Simulation summary

Calculations on hexagonal SnCdSe₂ [P6₃mc, #186] with r2SCAN+rVV10 yield a wavenumber of the lowest-lying optical phonon at the Brillouin zone centre (negative if imaginary) of 18.79 cm^-1.